Calculated properties

Formula & Space group & System & Method & Remark & Result \\
\hline
(110) face of germanium capped with hydrogen atoms & - & reaction GeCl4(g) + H* → GeCl3* + HCl(g) (exchange with a surface group; the two bonds swap partners) at a surface Ge atom, 1.36 nm² supercell & transition-state theory on HSE06-D3(BJ)//r2SCAN+rVV10 with a ωB97M-V cluster correction & not checked against measurements & lg(r/s⁻¹) per free surface site, gas → TS, 1 Torr, 300 °C -16.9; lg(r/s⁻¹) per free surface site, gas → TS, 1 Torr, 400 °C -13.9; lg(r/s⁻¹) per free surface site, gas → TS, 1 Torr, 500 °C -11.7; log10 of the surface reaction rate constant in s⁻¹, starting from the adsorbed state, at 300 °C -9.0; log10 of the surface reaction rate constant in s⁻¹, starting from the adsorbed state, at 400 °C -5.6; log10 of the surface reaction rate constant in s⁻¹, starting from the adsorbed state, at 500 °C -3.1 \\
HfCl$_2$I$_2$ + HI → HfClI$_3$ + HCl (gas-phase protonolysis) & - & - & transition-state theory with Eckart tunneling on CCSD(T)//ωB97X-D3(BJ) & the same calculation in ωB97M-V missed its lab check on rates; its basis overbinds saddles with such heavy atoms, so the barrier is probably too low & base-10 logarithm of the limiting high-pressure rate constant k$_∞$ in cm³ molecule⁻¹ s⁻¹ at 100 °C -18.9; base-10 logarithm of the limiting high-pressure rate constant k$_∞$ in cm³ molecule⁻¹ s⁻¹ at 200 °C -17.7; base-10 logarithm of the limiting high-pressure rate constant k$_∞$ in cm³ molecule⁻¹ s⁻¹ at 300 °C -16.9; base-10 logarithm of the limiting high-pressure rate constant k$_∞$ in cm³ molecule⁻¹ s⁻¹ at 400 °C -16.3 \\
vacuum-separated ZrO$_2$ ($\bar{1}$11) slab containing 6 cation layers and constructed from the monoclinic structure (space group P21/c) & - & H$_2$O-covered faces (2 per face), doped with 2 Y on Zr sites and 1 O vacancy per 44 Å² cell, dopants one cation layer below the surface & PBEsol on r2SCAN+rVV10 geometries & not checked against measurements & E$_{sol}$ (from bixbyite Y$_2$O$_3$, releasing m-ZrO$_2$) 0.425 eV per Y \\
the reaction SiH3CH3* → SiH2CH3* + H* on Si-terminated tetragonal WSi2(112) precovered with 16.9 F per nm² & - & 1.24 nm² cell & harmonic transition-state theory on r2SCAN+rVV10//rev-vdW-DF2 & the same calculation in rev-vdW-DF2 missed its lab check on clean surfaces' barriers; the surface itself rearranges; the layer rearranges into a lower form than its reference; the layer has a lower arrangement that the search missed; counts from the reactant's rearranged layer; the top may be too high, as its layer is in a higher form than the reactant's; may include a further rebuilding of the surface & log10 k$_f$(200 °C) in s⁻¹ -6.8; log10 k$_f$(300 °C) in s⁻¹ -3.7; log10 k$_f$(400 °C) in s⁻¹ -1.4 \\
(211) twin boundary in θ-CuAl$_2$ with Zn at the Cu site & - & GB solute coverage = 2.71 atoms nm⁻² & r2SCAN + Landauer transport & this method missed its lab check on pure metals' clean boundaries; may include another fault beside the boundary; may not be converged & solute-induced increase in specific grain boundary resistance 0.018 fΩ m²; areal resistance 0.932 fΩ m²; mean electron reflectance 47.0 %; specific Landauer conductance (per unit area) 0.5041 ×10¹⁵ S/m² \\
ZrBr$_2$ adsorbed on the ZrAl$_3$(110) surface, D0₂₃ structure, Al-terminated & - & - & rev-vdW-DF2 & - & Bader net charge Q$_{ads}$ -0.05 e; adsorbate-induced work function change, one adsorbate per 1.47 nm² 0.26 eV; highest unscaled harmonic adsorbate frequency ω$_{max}$ 247 cm⁻¹ \\
regular Si atom (as a self-trapping site) near the interface of SiO2 on Si3N4 & - & layer: amorphous Si$_3$N$_4$, distance from interface 1: 2.4 Å, bonded atoms: 4 N & TASK & one site in one model; the same calculation in HSE06 missed its lab check & effective correlation energy U_eff at charge state -1 0.97 eV \\
amorphous In-Zn-O with In:Zn = 1:5 & - & Zn atom (neighbours O at 1.94, 1.95 and 1.95 Å; H at 1.65 Å; nearest metal Zn at 2.85 Å; 1.65 Å from the defect) at an O vacancy holding two H (charge 0; as two H on metals; the missing O was bonded to 2 In and 2 Zn; nearest metals Zn at 2.1 Å, Zn at 2.1 Å, In at 2.2 Å, In at 2.8 Å and Zn at 3.2 Å) & LAK on r2SCAN geometries & such values missed their lab check; a learned potential made the glass; the sign means little, as η is near 1 & ⁶⁷Zn quadrupole coupling C_Q (eQV_zz/h) -12.9 MHz; EFG tensor asymmetry 0.87 \\
amorphous In-Ga-O with In:Ga = 1:5 & - & O atom (bonded to 1 In and 2 Ga; 2.90 Å from the defect) at an O vacancy (charge +2; the missing O was bonded to 3 Ga; nearest metals Ga at 1.7 Å, Ga at 2.1 Å, Ga at 2.2 Å, Ga at 2.5 Å and Ga at 3.3 Å) & HSE06 on r2SCAN geometries & such values missed their lab check; a learned potential made the glass & electric quadrupole coupling constant C_Q of the O-17 nucleus 5.81 MHz \\
a-ZrO$_2$/a-SiO$_2$ stack & - & O atom (bonded to 1 H at 0.96 Å and 3 Zr at 2.24 to 2.50 Å; bonded to the added H; 1.8 Å into the amorphous ZrO2 from the interface) at interstitial H (charge +1; 0.9 Å into the amorphous ZrO2 from the interface) in a stack & r2SCAN ΔSCF on HSE06 geometries & atoms' shifts narrowly missed their lab check; one small model of the interface; includes a wider rearrangement of the stack & O 1s BE shift vs. the same atom without the defect 1.96 eV \\
W$_2$N & I4$_1$/amd & isolated [110] wire in vacuum, 0.78 nm in diameter,, periodic W$_{16}$N$_8$ cell of 24 atoms, current parallel to the wire at 300 K, weighted by atomic-sphere projections & r²SCAN & partly reconstructed from the ideal cut; magnetic here, unlike the bulk, perhaps spuriously; functionals differ widely on its moments; its moments gain little, and may vanish with more k-points & ballistic conductance projected onto the under-coordinated atoms, normalised to the total 55.0 % \\
Zn on Si's site near the interface of amorphous SiO2 on amorphous InGaZnO4 & - & 2.1 Å into the amorphous SiO2 from interface 2, at a site bonded to 4 O & HSE & one site in one model; one charge is only metastable; includes a wider rearrangement of the stack; involves a charge at which the stack's own anions bond to each other; not converged with the cell's size; this method missed its lab check; includes rebonding & mass-weighted atomic displacement on charge capture or emission, ΔQ (+1/0) 34.3 amu^½ Å \\
amorphous Ga-Zn oxide (Ga:Zn = 1:1) & - & Ga atom (bonded to 4 O; 2.37 Å from the defect) at interstitial H (charge -1; as H on metal; nearest metals Zn at 1.6 Å, Ga at 2.1 Å, Ga at 2.4 Å, Zn at 3.0 Å and Zn at 3.1 Å) & HSE06 on r2SCAN geometries & such values missed their lab check; a learned potential made the glass; usually not the lowest form at this charge & ⁷¹Ga QCC (C_Q) -18.6 MHz \\
O dangling bond (one Si back-bond) near the a-SiO$_2$/1L-MoS$_2$ interface & - & 0.8 Å deep in a-SiO$_2$, measured from interface 2 & r2SCAN+rVV10 & one site in one model; a metastable level in HSE06; includes a wider rearrangement of the stack; the same calculation in HSE06 missed its lab check & (+1/0) charge transition level above the VBM of monolayer MoS$_2$ 0.56 eV; (0/-1) charge transition level above the VBM of monolayer MoS$_2$ 0.47 eV \\
AlSb & F-43m & Ta on Al's site, neutral, 2 unpaired electrons & PBEsol (partly with r2SCAN force constants) + T-matrix and Boltzmann transport & the same calculation in r2SCAN missed its lab check; leaves out scattering by the defect's spin or reorientation & defect density required to reduce the lattice thermal conductivity by 10% at 300 K 3.2e+18 cm^-3; defect density required to reduce the lattice thermal conductivity by 50% at 300 K 6.3e+19 cm^-3 \\
amorphous In-Ga-O with In:Ga = 3:1 & - & O atom (bonded to 3 In at 2.07 to 2.15 Å), quenched, defect-free, sample ID 6 & r²SCAN & such values missed their lab check; a learned potential made the glass & electric quadrupole coupling constant C_Q of the O-17 nucleus 4.60 MHz; EFG tensor asymmetry 0.46 \\
a-CaMgSi$_2$O$_6$ & - & reaction Si-O + NH3 → Si-NH2 + H-O of one molecule with one Si-O bond, at a 1.68 Å scissile bond chosen as representative, where the attacked silicon has 4 O ligands and the leaving oxygen binds 2 Si and 1 Mg at 96° and 126° to the bond & PBE0-D3(BJ) on r2SCAN+rVV10 geometries & the same calculation in r2SCAN+rVV10 missed its lab check on reaction energies; a learned potential made the glass; other bonds change too; the search is unsure in glasses with a metal; includes a lasting rearrangement of the glass & energy of reaction from the separated gas molecule and glass, negative when energetically favored 1.20 eV \\
MoH2(cyclo[CCHCHCHCH])Cp adsorbed on Mo/Si-terminated tetragonal MoSi2(110) & - & - & rev-vdW-DF2 & an adsorbate's ring lies on the surface, and has nearly left its metal & Bader net charge Q$_{ads}$ -0.80 e; adsorbate-induced work function change, one adsorbate per 1.61 nm² -0.59 eV; highest unscaled harmonic adsorbate frequency ω$_{max}$ 3157 cm⁻¹ \\
organosilicate glass (SiCOH) with CH2 as a quarter of its bridges (modelled as Si32C16O48H32) & - & reaction Si-O + H2S → Si-SH + H-O of one molecule with one Si-O bond, at one 1.62 Å bond picked for a low product, with the attacked Si bonded to 4 O, and the leaving O to 2 Si at an angle of 131° to the bond & PBE0-D3(BJ) on r2SCAN+rVV10 geometries & not checked against measurements; the glass is a bond-switching model & insertion energy of the intact molecule from the gas phase to a site beside the bond in the empty glass -0.49 eV \\
the reaction Zn(C2H5)2Br* → Zn(C2H5)2* + Br* on W(110) & - & - & harmonic transition-state theory on rev-vdW-DF2 & this method missed its lab check on barriers; only an estimate, as no saddle converged; a reactant or product has no intact minimum & log10 of the reverse rate constant in s⁻¹ at 300 °C, per site at unit coverages -8.1 \\
a-InGaZnO (In:Ga:Zn = 4:1:1) & - & O atom (bonded to 3 In and 1 Zn at 2.12 to 2.15 Å), quenched, defect-free, sample ID 5 & HSE06 on r2SCAN geometries & such values missed their lab check; a learned potential made the glass & electric quadrupole coupling constant C_Q of the O-17 nucleus 2.51 MHz \\
HfZrO4 & Pc & F on O's site next to Si on Hf's site, polar orthorhombic phase, Hf and Zr in alternate (001) planes, charge +1, at a 3-fold site of O, C1 symmetry, atom: the defect's F, with 1 Hf and 1 Zr as neighbours & r²SCAN & - & Einstein wavenumber ν̃_E in the stiffest direction with the remaining atoms held fixed 454 cm⁻¹; middle principal Einstein frequency of the atom with the rest of the lattice held fixed 304 cm⁻¹; ν̃_E (softest axis, all other atoms fixed) 220 cm⁻¹ \\
bare GaN(10$\bar{1}$0) surface & - & Cl atom (bonded to N of the surface) of reacted Cl2 (split into Cl (on N) and Cl (on Ga)), adsorption density 1.01 nm⁻² & r2SCAN ΔSCF on r2SCAN+rVV10 geometries & not checked against measurements; other products may be lower; less sure, as electrons probably drifted into a level that the hole pulls down & BE(Cl 2p3/2) − BE(Cl 2p3/2, Cl bonded to Cl in Cl$_2$ gas) -2.83 eV; final-state contribution to the Cl 2p3/2 core-level shift relative to Cl bonded to Cl in gas-phase Cl$_2$ -2.60 eV \\
amorphous InGaZnO4 (cooled at 3 K/ps) & - & 12 non-hydroxyl O atoms (those within 4 Å of the defect) at interstitial H (charge -1; as a hydroxyl; nearest metals Ga at 2.4 Å, Zn at 2.4 Å, In at 2.5 Å, In at 2.8 Å and Ga at 3.3 Å) & r²SCAN & not checked against measurements; a learned potential made the glass; it may ionize in a larger cell; metals trap two of the electrons, and in HSE06 such forms are almost never as stable as charge +1; includes a lasting rearrangement of the glass; without the cell's charged background, about 0.2 eV higher per unit of positive charge & average defect-induced change in the initial-state O 1s binding energy of the same atoms -0.16 eV \\
Si–N bond cleavage by aqueous H$_2$F$_3$⁻ in the silicon nitride cluster model Si(NH$_2$)$_2$(OH)-NH$_2$ & - & +3 explicit H2O, 1 M etchant, associative route, 2nd alternative to the lowest route found & r2SCAN-D4/SMD//B3LYP-D4 & this method missed its lab check; ωB97M-V's Si-N barriers are far below those from measured etch rates & effective activation Gibbs energy at 25 °C (maximum rise above the lowest preceding minimum, reactants included) 33.5 kJ mol⁻¹ \\
RuCl2(CO)3* + H* → RuCl(CO)3* + HCl* on Al-terminated RuAl(100) with a H precoverage of 13.0 per nm² & - & supercell area of 1.07 nm² & rev-vdW-DF2 & this method missed its lab check on clean surfaces' barriers; the layer rearranges into a higher form than its reference, and a lower one may exist; it may split as it lands; only an estimate, as no saddle converged & E$_a$ relative to separately adsorbed reactants 2.35 eV \\
hexagonal La$_2$O$_3$ & - & C substituting for O (CO), total magnetic moment 1 μB for q = +5 and 0 μB for q = +4, metastable configuration at q = +4 & r²SCAN & one charge is never the lowest (negative U); an unsure charge correction; such values missed their lab check & reorganisation energy λ for q = +5, starting at the q = +4 equilibrium geometry 1.56 eV; Huang-Rhys parameter for charge state +5, from the relaxed geometry of charge state +4 39; effective vibrational energy ħΩ of the charge +5 state along the +5/+4 configuration coordinate 37 meV; reorganisation energy λ for q = +4, starting at the q = +5 equilibrium geometry 1.34 eV; Huang-Rhys parameter for charge state +4, from the relaxed geometry of charge state +5 31; effective vibrational energy ħΩ of the charge +4 state along the +5/+4 configuration coordinate 39 meV \\
Hf$_{0.5}$Zr$_{0.5}$O$_2$ in the tetragonal P42/nmc phase with 6.25% barium and 12.5% niobium substitution on the cation sublattice & - & fully relaxed Hf$_{13}$Zr$_{13}$Nb$_4$Ba$_2$O$_{64}$ supercell, one special quasi-random structure & GGA-PBEsol & the same calculation in r2SCAN+rVV10 missed its lab check; the tetragonal cell is distorted, and is tetragonal only on average & energy relative to the polar orthorhombic Pca2_1 phase 1.1 meV per formula unit \\
atomic H adsorbed on Ru/Si-terminated CsCl-type RuSi(110) precovered with 8.2 CH3 per nm² & - & 0.97 nm² cell & RPBE//rev-vdW-DF2 & the same calculation in rev-vdW-DF2 missed its lab check on clean surfaces; the surface itself rearranges & ΔE$_{form}$, H$_2$(g) reference -0.05 eV; coverage-induced change in adsorption energy from the clean surface (positive if weaker) 0.04 eV \\
W diffusion along the Σ7 (21-30)[0001] symmetric tilt grain boundary in hcp Ru & - & - & r²SCAN & this method missed its lab check & energy penalty for substitutional occupancy by W relative to its most stable state there 0.00 eV; excess energy of the W_Ru–V_Ru defect complex over the most favorable W state there 1.25 eV; W interstitial(cy) energy relative to the W ground-state configuration there 1.31 eV \\
interstitial O in a stack of amorphous Al2O3 between Ru(0001) electrodes & - & 3.6 Å from the electrode's outer plane at interface 1, in the amorphous Al2O3, 10.5×10¹³ per cm² & HSE & one site in one model; the defect moves or rebonds away from this site; includes a wider rearrangement of the stack; run without spin; only one void was searched; not checked against measurements & defect formation energy for electrons exchanged with the electrode Fermi level, with respect to O$_2$ molecules -3.08 eV \\
single adatom of Al at a step of type A (square microfacet) on Ag(111) & - & - & r2SCAN+rVV10 & the adatom is metastable, as it's lower once it enters or rearranges the surface & energy change for attachment to the step from the lower terrace, relative to the terrace site -0.764 eV \\